monoclinic zirconium oxide (P2_1/c, #14), Ce_Zr defect by r2SCAN with HSE06 band edges (remark: less sure for a partly filled d or f shell; the host's gap may be too narrow; not checked against measurements) -> charge-state transition level (0/-) referenced to the VBM 3.77 eV, charge-state transition level (0/-) under the CBM 1.44 eV
HfZrO4 (Pc), Mg on Hf's site, net spin 1 μB at charge -1 and 0 μB at charge -2 by r2SCAN meta-GGA (remark: one charge is never the lowest (negative U); this method missed its lab check) -> charge-state transition level (-/2-) referenced to the VBM 0.41 eV, charge-state transition level (-/2-) under the CBM 4.06 eV
vacancy of Sn beside a vacancy of S in free-standing monolayer 1T-SnS2 by rev-vdW-DF2 (remark: such values missed their lab check) -> charge-state transition level (2+/0) referenced to the VBM 0.53 eV, charge-state transition level (2+/0) under the CBM 0.96 eV, (+2/0) charge transition level relative to the vacuum level -6.42 eV
4H-carborundum (P6_3mc, #186), Li_C defect, on the 2a site with 4 Si neighbours at a mean 1.89 Å by HSE06 hybrid DFT (remark: a charge may not be stable; the host's gap may be too narrow) -> charge-state transition level (0/-) referenced to the VBM 2.17 eV, charge-state transition level (0/-) under the CBM 0.97 eV
α-trisilicon tetranitride, Ir_Si defect, on the 6c site with 4 N neighbours at a mean 1.74 Å by G0W0 from r2SCAN + r2SCAN relaxation energies (remark: spin-orbit coupling matters here, and is left out; less sure for a partly filled d or f shell; the host's gap may be too narrow; not converged with the cell's size; not checked against measurements) -> charge-state transition level (+/0) referenced to the VBM 2.43 eV, charge-state transition level (0/-) referenced to the VBM 3.60 eV
zinc-blende BP (F-43m), Co on B's site by HSE06 hybrid DFT (remark: less sure for a partly filled d or f shell; this method missed its lab check) -> charge-state transition level (+/0) referenced to the VBM 0.54 eV, charge-state transition level (+/0) under the CBM 1.42 eV, charge-state transition level (0/-) referenced to the VBM 1.06 eV, charge-state transition level (0/-) under the CBM 0.91 eV
N vacancy filled by CO in a freestanding h-BN monolayer by dielectric-dependent range-separated hybrid r2SCAN (remark: such values missed their lab check) -> charge-state transition level (+/0) referenced to the VBM 1.24 eV, (+1/0) charge transition level relative to the vacuum level -6.61 eV, charge-state transition level (0/-) referenced to the VBM 4.53 eV, (0/-1) charge transition level relative to the vacuum level -3.32 eV
H_Se point defect in suspended monolayer InSe by dielectric-dependent range-separated hybrid r2SCAN (remark: such values missed their lab check) -> charge-state transition level (+/0) referenced to the VBM 1.78 eV, charge-state transition level (+/0) under the CBM 1.40 eV, (+1/0) charge transition level relative to the vacuum level -5.17 eV, charge-state transition level (0/-) referenced to the VBM 2.10 eV, charge-state transition level (0/-) under the CBM 1.07 eV, (0/-1) charge transition level relative to the vacuum level -4.84 eV
oxygen interstitial in low-density a-InGaZnO4 with a density of 5.53 g cm⁻³, at a site where it rests at charge 0 as a peroxide ion, with O bonded to Zn at 1.96 Å, In at 2.13 Å, and O bonded to In at 2.18 Å, In at 2.24 Å, In at 2.33 Å by r2SCAN meta-GGA (remark: a learned potential made the glass; not checked against measurements, and a related check on crystals missed; one site in one model; includes a lasting rearrangement of the glass) -> charge-state transition level (0/2-) referenced to the VBM 0.76 eV
interstitial In atom in organosilicate glass (SiCOH) with a single methyl group per Si, mean over cells' lowest sites by r2SCAN+rVV10 on r2SCAN geometries (remark: not checked against measurements; the glass is a bond-switching model) -> charge-state transition level (+/0) referenced to the VBM 3.96 eV
zinc blende SiGe (F-43m, #216), B_Si-Vac_Si complex, an ordered alloy, in its lowest form at each charge by DD-r2SCAN (remark: the spin is unsure; the pair may not be bound; not checked against measurements) -> charge-state transition level (-/2-) referenced to the VBM 0.77 eV, pressure coefficient of ε(-1/-2) − E_V -10 meV/GPa, pressure coefficient of E_C − ε(-1/-2) -7 meV/GPa
diamond cubic elemental silicon, Sc_i defect, in its lowest form at each charge by DD-r2SCAN -> charge-state transition level (3+/2+) referenced to the VBM 0.07 eV, pressure coefficient of ε(+3/+2) − E_V -11 meV/GPa, pressure coefficient of E_C − ε(+3/+2) -6 meV/GPa
Ge on Mo's site in free-standing monolayer 2H-MoS2 by r2SCAN+rVV10 (remark: such values missed their lab check) -> charge-state transition level (-/2-) referenced to the VBM 1.82 eV, charge-state transition level (-/2-) under the CBM -0.05 eV, (-1/-2) charge transition level relative to the vacuum level -4.34 eV
H adatom on freestanding monolayer 1T-SnSe2 by r2SCAN+rVV10 (remark: a shallow level, mostly set by the cell's size; depends on the cell's size; such values missed their lab check) -> charge-state transition level (+/0) referenced to the VBM 0.78 eV, charge-state transition level (+/0) under the CBM 0.33 eV, (+1/0) charge transition level relative to the vacuum level -5.56 eV
hafnium dioxide (Pca2_1, #29), N_O-Si_Hf complex, in its lowest form at each charge by HSE06 hybrid DFT (remark: not checked against measurements) -> charge-state transition level (3+/+) referenced to the VBM 2.18 eV, pressure coefficient of ε(+3/+1) − E_V 12 meV/GPa, pressure coefficient of E_C − ε(+3/+1) -3 meV/GPa
interstitial O in a non-crystalline In-Ga-Zn mixed oxide (In:Ga:Zn = 2:3:1 by moles of metal), at a site where it rests at charge 0 as a peroxide ion, with O bonded to Ga at 1.89 Å, In at 2.37 Å, and O bonded to Ga at 1.94 Å, In at 2.20 Å by HSE06 hybrid DFT (remark: a learned potential made the glass; not checked against measurements, and a related check on crystals missed; one site in one model) -> charge-state transition level (0/2-) referenced to the VBM 1.66 eV
hafnon (hafnium orthosilicate), B_Si-Vac_O complex, in its lowest form at each charge by HSEsol (remark: not checked against measurements) -> charge-state transition level (2+/+) referenced to the VBM 0.04 eV, pressure coefficient of ε(+2/+1) − E_V -20 meV/GPa, pressure coefficient of E_C − ε(+2/+1) 42 meV/GPa
wurtzite indium(III) nitride, P_i defect by r2SCAN with HSE06 band edges + a hydrogenic model with r2SCAN's band mass (remark: an unsure finite-size correction; a lower state may be missing; the guest may have taken a host atom's site; this method missed its lab check) -> charge-state transition level (5+/4+) referenced to the VBM 0.55 eV, charge-state transition level (5+/4+) under the CBM 0.13 eV
cubic yttrium(III) oxide (Ia-3, #206), Si_Y defect, on the 24d site with 6 O neighbours at a mean 2.28 Å by DD-RSH-CAM (remark: the host's gap may be too wide; this method missed its lab check) -> charge-state transition level (+/0) referenced to the VBM 5.99 eV, charge-state transition level (+/0) under the CBM 1.09 eV
bixbyite In2O3 (Ia-3), Cr on In's site, in its lowest form at each charge by DD-r2SCAN (remark: not checked against measurements) -> charge-state transition level (2+/+) referenced to the VBM 0.70 eV, pressure coefficient of ε(+2/+1) − E_V -19 meV/GPa, pressure coefficient of E_C − ε(+2/+1) 54 meV/GPa
ZnTe (F-43m), P on Zn's site by G0W0 from r2SCAN + r2SCAN+rVV10 relaxation energies (remark: spin-orbit coupling matters here, and is left out; not converged with the cell's size; not checked against measurements) -> charge-state transition level (+/0) referenced to the VBM 1.30 eV, charge-state transition level (2-/3-) referenced to the VBM 2.20 eV
one excess Mo atom in amorphous Si-rich silicon nitride (SiN) hydrogenated to 13 at.% H, mean over cells' lowest sites by DD-PBE0 on r2SCAN geometries (remark: not checked against measurements; the glass is a bond-switching model; charge or spin leaves the guest in some cells; inside a band) -> charge-state transition level (4+/3+) referenced to the VBM -0.85 eV
substitutional V on the W site in freestanding monolayer 2H-WSe2 by r2SCAN+rVV10 + spin-orbit coupling (remark: a carrier spreads over the cell; such values missed their lab check) -> charge-state transition level (0/-) referenced to the VBM 0.40 eV, charge-state transition level (0/-) under the CBM 1.01 eV, (0/-1) charge transition level relative to the vacuum level -4.69 eV
low quartz (silicon dioxide), H_i-H_i complex, net spin 1 μB at charge -1 and 0 μB at charge -2 by r2SCAN meta-GGA (remark: one charge is never the lowest (negative U); the pair isn't bound at some charges; this method missed its lab check) -> charge-state transition level (-/2-) referenced to the VBM 4.90 eV, charge-state transition level (-/2-) under the CBM 1.70 eV
Ag on W's site in free-standing monolayer 2H-WS2 by HSE06 hybrid DFT (remark: such values missed their lab check) -> charge-state transition level (+/0) referenced to the VBM 0.46 eV, charge-state transition level (+/0) under the CBM 1.90 eV, (+1/0) charge transition level relative to the vacuum level -5.65 eV, charge-state transition level (0/-) referenced to the VBM 1.53 eV, charge-state transition level (0/-) under the CBM 0.83 eV, (0/-1) charge transition level relative to the vacuum level -4.59 eV
N dopant at the O site of amorphous In-Ga-O with cation ratio In:Ga = 3:1, at an O site originally bonded to Ga at 1.97 Å, In at 2.12 Å, In at 2.19 Å, In at 2.32 Å by HSE06 hybrid DFT (remark: a learned potential made the glass; not checked against measurements, and a related check on crystals missed; one site in one model) -> charge-state transition level (+/-) referenced to the VBM 2.05 eV
carbon (Fd-3m, #227), Ga_C defect, in its lowest form at each charge by r2SCAN meta-GGA -> charge-state transition level (0/-) referenced to the VBM 0.65 eV, pressure coefficient of ε(0/-1) − E_V 1 meV/GPa, pressure coefficient of E_C − ε(0/-1) 5 meV/GPa
quartz-type germanium oxide, B_Ge defect by HSE06 hybrid DFT (remark: the host's gap may be too narrow; not checked against measurements) -> charge-state transition level (0/-) referenced to the VBM 2.13 eV, charge-state transition level (0/-) under the CBM 3.72 eV
wurtzite aluminium nitride (P6_3mc, #186), N_i-N_i complex, in its lowest form at each charge by HSE06 hybrid DFT (remark: not checked against measurements) -> charge-state transition level (+/0) referenced to the VBM 2.67 eV, pressure coefficient of ε(+1/0) − E_V -3 meV/GPa, pressure coefficient of E_C − ε(+1/0) 46 meV/GPa
Se_W in free-standing monolayer Janus 2H-WSSe by rev-vdW-DF2 (remark: an unsure charge correction; such values missed their lab check) -> charge-state transition level (-/2-) referenced to the VBM 2.25 eV, charge-state transition level (-/2-) under the CBM -0.50 eV, (-1/-2) charge transition level relative to the vacuum level -3.39 eV
O_S defect in a free-standing 1T-ZrS2 monolayer by r2SCAN+rVV10 + spin-orbit coupling (remark: such values missed their lab check) -> charge-state transition level (2+/0) referenced to the VBM -0.56 eV, charge-state transition level (2+/0) under the CBM 2.06 eV, (+2/0) charge transition level relative to the vacuum level -7.32 eV
a vacancy of Ge in free-standing monolayer GeSe (puckered) by HSE06 hybrid DFT (remark: an unsure charge correction; such values missed their lab check) -> charge-state transition level (2+/0) referenced to the VBM -0.26 eV, charge-state transition level (2+/0) under the CBM 2.17 eV, (+2/0) charge transition level relative to the vacuum level -5.38 eV, charge-state transition level (0/2-) referenced to the VBM 1.14 eV, charge-state transition level (0/2-) under the CBM 0.76 eV, (0/-2) charge transition level relative to the vacuum level -3.97 eV